Calculated properties

We ran r2SCAN+U on K3VF6 [C2/m] (remark: has imaginary modes) and found that its maximum imaginary frequency in the phonon spectrum (given as negative) is -50 1/cm, its upper limit of the phonon spectrum is 571 1/cm and its maximum ωLO(Γ) is 571 1/cm.
When ordered PbZr0.75Ti0.25O3 [I4mm] is calculated with r²SCAN (remark: has imaginary modes), the maximum imaginary frequency in the phonon spectrum (given as negative) is -60 1/cm, the upper limit of the phonon spectrum is 835 1/cm and the maximum ωLO(Γ) is 835 1/cm.
We ran r²SCAN on Sr2AuO2F [R-3m] (remark: has imaginary modes) and found that its maximum imaginary frequency in the phonon spectrum (given as negative) is -36 1/cm, its upper limit of the phonon spectrum is 622 1/cm and its maximum ωLO(Γ) is 622 1/cm.
We ran r2SCAN+U on Cu2NiO4 [C2/m] (remark: has imaginary modes) and found that its maximum imaginary frequency in the phonon spectrum (given as negative) is -103 1/cm, its upper limit of the phonon spectrum is 706 1/cm and its maximum ωLO(Γ) is 695 1/cm.
We ran r2SCAN+U on Ca2VF8 [C2/m] (remark: has imaginary modes) and found that its maximum imaginary frequency in the phonon spectrum (given as negative) is -26 1/cm, its upper limit of the phonon spectrum is 775 1/cm and its maximum ωLO(Γ) is 775 1/cm.
When elpasolite-type (NH4)2NaAlF6 is calculated with r²SCAN (remark: has imaginary modes), the maximum imaginary frequency in the phonon spectrum (given as negative) is -321 1/cm, the upper limit of the phonon spectrum is 3527 1/cm and the maximum ωLO(Γ) is 3522 1/cm.
When tetragonal InTe [I4/mcm] is calculated with r2SCAN+rVV10 (remark: has imaginary modes), the maximum imaginary frequency in the phonon spectrum (given as negative) is -31 1/cm.
We ran r²SCAN on BaCu4S3 [Cmcm] (remark: has imaginary modes) and found that its maximum imaginary frequency in the phonon spectrum (given as negative) is -24 1/cm.
We ran r²SCAN on Ba3Tm2O5Cl2 [I4/mmm] (remark: has imaginary modes) and found that its maximum imaginary frequency in the phonon spectrum (given as negative) is -57 1/cm, its upper limit of the phonon spectrum is 741 1/cm and its maximum ωLO(Γ) is 741 1/cm.
We ran r²SCAN on Cs3TbF6 [Fm-3m] (remark: has imaginary modes) and found that its maximum imaginary frequency in the phonon spectrum (given as negative) is -88 1/cm and its upper limit of the phonon spectrum is 500 1/cm.
When BiTeS [C2/m] is calculated with r2SCAN+rVV10 (remark: has imaginary modes), the maximum imaginary frequency in the phonon spectrum (given as negative) is -18 1/cm.
When GaSe2 [Pm] is calculated with r2SCAN+rVV10 (remark: has imaginary modes), the maximum imaginary frequency in the phonon spectrum (given as negative) is -16 1/cm, the upper limit of the phonon spectrum is 300 1/cm and the maximum ωLO(Γ) is 300 1/cm.